Calculated properties

Q: What does r2SCAN meta-GGA give for ordered Ga0.625Al0.375P0.125Sb0.875 [#25]?
A: The density ρ is 4.883 g/cm3, the average nearest-neighbour interatomic distance is 2.589 angstrom, the length of lattice vector a is 4.288 angstrom, the b-axis lattice constant is 8.593 angstrom, the lattice constant c is 12.12 angstrom and the average of the 4 shortest interatomic distances from the P site is 2.461 angstrom.

Task: estimate the HSE06 hybrid DFT result for TiNbRu2Co2 [Imm2].
Answer: average volume per atom 13.5 Å3/atom

Task: estimate the r2SCAN meta-GGA result for O8Pb2Sn3 [#12].
Answer: elastic Debye temperature θD 280.2 K

Task: estimate the r2SCAN meta-GGA result for CrSb2Ti6 [#38] (at 9 GPa) (remark: doubtful: the average over energy may be far from the value at the Fermi level itself, and can even change the other way).
Answer: near-Fermi-level density of states (DOS, window half-width ≈ 0.2 eV) 0.980 states/eV per atom

Q: What does SCAN+rVV10 give for ordered Hg0.4Mg0.6S0.8Se0.2 [#160]?
A: The average electron effective mass is 0.14 m₀.

Task: estimate the SevenNet-l3i5 (machine-learned potential) result for MnZn12 [Im-3].
Answer: frequency of the lowest Γ-point optical mode (negative values denote imaginary frequencies) 47.68 cm-1

Q: What does revTPSS give for ordered Zr0.5Ti0.5FeIrIn [#115] (remark: doubtful: it includes the strain energy of another functional's geometry)?
A: The ΔHf is -0.37 eV/atom.

Task: estimate the MGGAC result for K2CdSnI6 [R3] (+2% biaxial strain in the (0001) plane, other dimensions held).
Answer: average electron effective mass 0.39 m₀